* CsAuSe3 [C2/c], electrons: HSE06 + SOC highest power factor over relaxation time (300 K) 6.4 ×10¹⁰ W/(m K² s), highest power factor over relaxation time (600 K) 19 ×10¹⁰ W/(m K² s), highest power factor over relaxation time (900 K) 31 ×10¹⁰ W/(m K² s)